Calculated properties

titanium molybdenum boride (TiMoB2) (space group Amm2) by r2SCAN+rVV10 → magnetic moment 0.00 μB/atom
zirconium tin oxide (ZrSnO4) (space group P2/c) by r2SCAN+rVV10 → volume 12.1 Å³/atom